First-principles data

* bare Pnma-NiSi(010) (shortest cell edge along b), surface Si atom (bonded to 4 Ni and Si, and to Cl of the adsorbate; 0.1 Å above the adsorbate-free surface's top heavy atom) beside reacted PCl3 (split into Cl2P (on Ni and Si) and Cl (on Si)), coverage 0.89 per nm²: r2SCAN ΔSCF on r2SCAN+rVV10 geometries (remark: its lab check passed, but had no case like this; the thin slab distorts; the surface is metastable, as it has a lower form; other products may be lower) Si 2p3/2 core-level binding energy relative to E_F (calibrated against one experimental peak) 99.87 eV, Si 2p3/2 core-level shift with respect to the substrate line 0.30 eV, initial-state contribution to the Si 2p3/2 core-level shift relative to the substrate peak 0.20 eV, core-hole screening contribution to the Si 2p3/2 BE shift relative to the substrate signal 0.10 eV